Calculated properties

compound, symmetry, case, method, remark, result
Ag2HgI4(101) surface, "I-42m, tetragonal", 11.3 Å film, HSE06, -, ionization energy 6.60 eV
V3Mo4, I4/mmm, -, HSE06, -, density of states within about 0.2 eV of the Fermi energy 0.489 states/eV per atom
LaVO4(100) surface, "P4/nbm, tetragonal", 5.7 Å film, LDA, -, computed lowest direct bandgap 3.236 eV
beta-MoB2, -, "point defect Se(B) (site 1 of 2), 1 in 16", r2SCAN+SOC, -, density of states within about 0.4 eV of the Fermi energy 0.252 states/eV per atom
CoAuCu4Sn6, P-3m1, -, MACE-MPA-0 (machine-learned potential), -, bulk modulus B 77 GPa
TaCo8, "I4/mmm, tetragonal", "point defect Vac(Co)⁰ (next to 10 Co and 2 Ta), 27-atom cell, Ta-rich", BEEF-vdW, doubtful: it includes the strain energy of another functional's geometry, formation energy 1.63 eV
Pb3SnO6, R-3, "(11-20) surface, 11.9 Å film", r²SCAN, -, E_surf 0.82 J m⁻²
Ag3VSe4, P-43m, "neutral V-on-Ag antisite, 32-atom cell", r2SCAN+D3(BJ)-ATM, -, net magnetic moment of the simulation cell (spin only) 4 μ_B; largest local magnetic moment (spin contribution) 1.778 μ_B
SrAuP(100) surface, "Immm, orthorhombic", 6.4 Å film, r2SCAN+SOC, -, E_vac − EF 3.58 eV
PtSnMoS6, "P312, trigonal", "two-dimensional crystal, 1 layer", LDA, "doubtful: the cells may differ in a second way, such as a distortion that only some of them made, so their differences needn't come from the stated change", ionization energy 6.15 eV
SrTe(10-10) surface, "P63/mmc, hexagonal", 15.9 Å film, HSE06, -, ionization energy 5.66 eV
IrO2, Pa-3, "Se substituting for Ir, 1 in 16", r²SCAN, doubtful, ΔE_sub 2.19 eV